Computed values

At the r2SCAN level, ordered YIn1.5Al1.5 (space group Pmmm, no. 47) shows a plasma frequency of 5.57 eV, a rms Fermi velocity of 8.29 ×10⁵ m/s, a resistivity times mean free path of 14.5 ×10⁻¹⁶ Ω m², a lowest plasma frequency of 5.40 eV, a highest plasma frequency of 5.67 eV and a resistivity times mean free path along best axis of 13.8 ×10⁻¹⁶ Ω m².

According to r2SCAN, TiFe4Al (space group F-43m) has a volume of 12.8 Å³ per atom.

According to r2SCAN+rVV10, SeF (space group P1, no. 1) has an electrons per atom (filled shells, Se 4p) of 3.2, a band centre from the valence band top (filled shells, Se 4p) of -3.30 eV, an electrons per atom (filled shells, F 2p) of 5.4 and a band centre from the valence band top (filled shells, F 2p) of -4.06 eV.

At the r2SCAN level, the Mg-Ni-Ga compound Mg2Ni2Ga (space group Immm, no. 71) shows an interband ε2 (0.5 eV) of 50, an interband ε2 (0.75 eV) of 18, an interband ε2 (1 eV) of 12, an interband ε2 (1.25 eV) of 13, an interband ε2 (1.5 eV) of 12 and an interband ε2 (2 eV) of 16.

According to r2SCAN, the lithium yttrium bismuth selenide Li3Y2BiSe6 (space group C2/m, no. 12) has a field gradient Vzz (Y) of -0.194 ×10²¹ V/m², a field gradient's asymmetry (Y) of 0.61, a field gradient Vzz (Bi) of -4.61 ×10²¹ V/m², a field gradient's asymmetry (Bi) of 0.45, a quadrupole coupling size (Bi) of 47.1 MHz and a highest NQR line (Bi) of 7.72 MHz.

At the r2SCAN level, the terbium nickel phosphide TbNi4P2 (space group P4_2/mnm, no. 136) shows a volume of 12.8 Å³ per atom.

At the r2SCAN + spin-orbit coupling level, ordered ZnSe0.2S0.8 (space group I-4m2, no. 119) shows a valence split off energy of 0.15 eV, a valence spin splitting of 0.00 meV and a conduction spin splitting of 0.00 meV.

At the r2SCAN level, the Y-Ni-Sn compound YNiSn (space group Pnma, no. 62) shows an electrons per atom (filled shells, Sn 5p) of 3.2 and a band centre from the Fermi level (filled shells, Sn 5p) of -2.68 eV.

At the r2SCAN level, Sc8As3Te4S (space group R-3m) shows an interband ε2 (3 eV) of 7.6 and an interband ε2 (5 eV) of 8.8.

At the r2SCAN+rVV10 level, PCl5 (space group C2/m, no. 12) shows a bulk modulus of 15 GPa.

At the r2SCAN level, PuNi3-type ThFe3 shows a mean Bader basin volume (Th) of 21.9 Å³ and a mean Bader basin volume (Fe) of 14.5 Å³.

At the r2SCAN+rVV10 level, Ba2AgHfS5 (space group Cmc21) shows a mean Bader charge (Ag) of 0.43 e, a mean Bader charge (Ba) of 1.47 e, a mean Bader charge (Hf) of 2.26 e and a mean Bader charge (S) of -1.13 e.

According to r2SCAN, the Ca-Ir-Ga-Al compound CaIrGaAl (space group C2/m, no. 12) has a mean Bader charge (Ca) of 1.39 e, a mean Bader charge (Ir) of -2.90 e, a mean Bader charge (Ga) of 0.02 e and a mean Bader charge (Al) of 1.48 e.

At the r2SCAN level, the V-Al compound V2Al3 (space group P4/m, no. 83) shows a states at the Fermi level per eV per atom of its element (V 3d) of 1.31 and a states at the Fermi level per eV per atom of its element (Al 3p) of 0.13.

According to r2SCAN, the Nb-Co-Ni compound NbCoNi4 (space group F-43m, no. 216) has a states at the Fermi level of 0.42 per eV per atom.

According to r2SCAN, the strontium iridium indium germanide SrIr4In2Ge4 (space group I-42m, no. 121) has a nearest neighbours (Ir–Ge) of 2.37 Å, a nearest neighbours (Ir–In) of 2.77 Å and a nearest neighbours (Sr–Ge) of 3.23 Å.

At the r2SCAN+rVV10 level, Tl2NpCl4F2 (space group C2/m, no. 12) shows a volume of 25.1 Å³ per atom.

According to r2SCAN, the Nb-Mo-Pt compound Nb14MoPt (space group P4/mmm, no. 123) has an electrons per atom (filled shells, Nb 4d) of 4.2, a band centre from the Fermi level (filled shells, Nb 4d) of -1.77 eV, an electrons per atom (filled shells, Mo 4d) of 5.2, a band centre from the Fermi level (filled shells, Mo 4d) of -1.98 eV, an electrons per atom (filled shells, Pt 5d) of 8.7 and a band centre from the Fermi level (filled shells, Pt 5d) of -4.18 eV.

At the r2SCAN+rVV10 level, CsRb2SbBr6 (space group P21/c) shows a mean Bader charge (Cs) of 0.84 e, a mean Bader charge (Rb) of 0.85 e, a mean Bader charge (Sb) of 1.46 e and a mean Bader charge (Br) of -0.67 e.

At the r2SCAN level, the nickel zinc germanide Ni8ZnGe2 (space group Immm, no. 71) shows a nearest neighbours (Ni–Ge) of 2.37 Å, a nearest neighbours (Ni–Zn) of 2.45 Å and a nearest neighbours (Ni–Ni) of 2.47 Å.

According to r2SCAN, Y2RhAgC (space group P4/mmm) has a permittivity at 633 nm (ε1) of 2.0 and a permittivity at 633 nm (ε2) of 13.

At the r2SCAN+U+rVV10 level, C6H24Ba2N2NiO24 (space group P-1, no. 2) shows an electron mass within layers of 30 m_e, an electron density of states mass of 13 m_e, an effective density of conduction states at 300 K of 1.2e+21 per cm³, a distance to the next conduction band of its spin of 0.10 eV, a distance to the conduction bottom of the other spin of 0.00 eV and a hole mass of 15 m_e.

At the r2SCAN level, Ca3HfPd4 (space group P4/mmm) shows a formation energy of -0.68 eV per atom.

According to r2SCAN+rVV10, the barium gold tin selenide BaAu2SnSe4 (space group Ama2, no. 40) has a field gradient Vzz (Ba) of 6.08 ×10²¹ V/m², a field gradient's asymmetry (Ba) of 0.79, a quadrupole coupling size (Ba) of 34.7 MHz, a highest NQR line (Ba) of 19.1 MHz, a field gradient Vzz (Sn) of -9.18 ×10²¹ V/m² and a field gradient's asymmetry (Sn) of 0.80.